Simulation summary

formula & space group & case & functional & remark & result \\
\hline
strontium indium gallium sulfide SrInGaS$_{4}$ & I222, no. 23 & - & r²SCAN & - & cell volume per atom 25.0 Å3/atom \\
(100) Ag$_{5}$Se$_{2}$S surface & Imm2, no. 44 & d$_{slab}$ = 6.6 Å & LDA & doubtful: the cells may differ in a second way, such as a distortion that only some of them made, so their differences needn't come from the stated change & vacuum work function 5.67 eV \\
Cu$_{2}$CdSiS$_{2}$Te$_{2}$ & Fmm2, no. 42 & - & PET-OMat-S (machine-learned potential) & without LO-TO splitting & top zone-centre optical mode 416 cm⁻¹ \\
molybdenum monoboride & Pnma, no. 62 & - & PBEsol+DMFT & - & long-time d-shell moment in the paramagnet (maximum over sites) 0.104 μB; largest instantaneous d-shell magnetic moment 1.724 μB; quasiparticle mass enhancement 1.096 \\
(001) magnesium tetraboride surface & Pnma, no. 62 & d$_{slab}$ = 14.8 Å & LDA & doubtful: it includes the strain energy of another functional's geometry & γ$_{surf}$ 2.46 J/m² \\
vanadium gallium nitride V$_{3}$Ga$_{2}$N & P4$_{1}$32, no. 213 & Cl replacing N ($\mathrm{Cl_{N}}$), substituted fraction x = 1/4 & GGA-PBEsol & - & DOS within ~0.4 eV of E$_{F}$ 0.719 states/eV per atom \\
Ga2AlP2As & Pmm2 & neutral O interstitial, 24-atom cell & HSE06 & - & theoretical max. energy gap near E$_{F}$ 1.794 eV; theoretical HOMO-LUMO energy gap ΔE$_{HL}$ 1.794 eV \\
pyrochlore indium germanate & - & W replacing Ge (WGe), substituted fraction x = 1/8 & r2SCAN+rVV10 & doubtful: the moment doesn't fit the electron count, so bands are partly filled on this k-mesh & total spin magnetic moment of the cell 1.222 μB; largest local spin magnetic moment μ$_{spin}$ 0.624 μB \\
Sc-Ru-In compound Sc$_{5}$Ru$_{4}$In & P4/mmm, no. 123 & - & optB88-vdW & doubtful: it includes the strain energy of another functional's geometry & formation energy from the elements -0.63 eV/atom \\
Rh-Sn compound Rh$_{2}$Sn & Pnma, no. 62 & (110) surface, d$_{slab}$ = 6.7 Å & GGA-PBEsol & - & DOS within ~0.2 eV of E$_{F}$ 1.023 states/eV per atom \\
Ca-Au-Sn compound CaAu$_{3}$Sn$_{3}$ & P2$_{1}$/m, no. 11 & (010) surface, d$_{slab}$ = 4.7 Å & vdW-DF2 & doubtful: it includes the strain energy of another functional's geometry & γ$_{surf}$ 0.52 J/m² \\
Mg-Ta-Ir compound Mg$_{2}$Ta$_{2}$Ir$_{3}$ & R$\bar{3}$m, no. 166 & Ru replacing Ir (RuIr) (11-fold site), substituted fraction x = 1/12 & GGA-PBEsol & - & DOS within ~0.4 eV of E$_{F}$ 0.394 states/eV per atom \\
Mo-Pd compound Mo$_{2}$Pd$_{3}$ & - & slab cut parallel to the (001) plane, parent-cubic {100} orientation, thickness of about 10 Å, with replacement of the outermost palladium by nickel & r²SCAN & - & vacuum work function 4.23 eV \\
Al$_{5}$As$_{3}$Sb$_{2}$ & R3m, no. 160 & - & r²SCAN & doubtful & electron effective mass 0.13 m_0 \\
In$_{3}$GaAsSb$_{3}$ & R3m, no. 160 & Cd replacing In (CdIn) (next to 3 As and 1 Sb), substituted fraction x = 1/12 & PET-OMat-S (machine-learned potential) & - & substitution energy E$_{sub}$ 0.35 eV \\
PrNiGe2 & Cmcm & - & PET-OMat-S (machine-learned potential) & - & cell volume per atom 19.0 Å3/atom \\
W-Ag compound W$_{4}$Ag & I4/m, no. 87 & Pd replacing Ag (PdAg), substituted fraction x = 1/5 & rMS-RPBEl & doubtful: it includes the strain energy of another functional's geometry & substitution energy E$_{sub}$ -1.18 eV \\
KAuSe & Cmcm & - & WC & doubtful: it relaxed to a cell whose proportions differ from the given one's by over 8% & theoretical band gap 1.78 eV \\
rock-salt magnesium selenide & - & Ti replacing Mg (TiMg), substituted fraction x = 1/16 & PBEsol+DMFT & - & long-time d-shell moment in the paramagnet (maximum over sites) 1.948 μB; largest instantaneous d-shell magnetic moment 2.119 μB \\
EuCdSn & P63mc & (10-10) surface, 12.7 Å film & HISS & doubtful & DOS within ~0.2 eV of E$_{F}$ 0.284 states/eV per atom \\
cubic quadruple perovskite Mn$_{7}$CdO$_{12}$ & - & neutral Mn-site vacancy (VMn) (6-fold site), calculated in a cell of 40 atoms & r²SCAN & - & mean outward displacement of first-shell atoms from the defect site 0.141 angstrom; largest atomic shift in the host crystal 0.692 angstrom \\
Sc$_{5}$Sb$_{4}$Bi & Immm, no. 71 & - & GGA-PBEsol & - & formation energy from the elements -0.94 eV/atom \\
cobalt aluminum cadmium silicide Co$_{6}$Al$_{5}$CdSi$_{3}$ & P31m, no. 157 & long dopant–dopant distance & r²SCAN & - & DOS within ~0.4 eV of E$_{F}$ 0.596 states/eV per atom \\
Ag-Cu-In compound AgCu$_{3}$In & P$\bar{1}$, no. 2 & - & HSE06 & - & DOS within ~0.2 eV of E$_{F}$ 0.225 states/eV per atom \\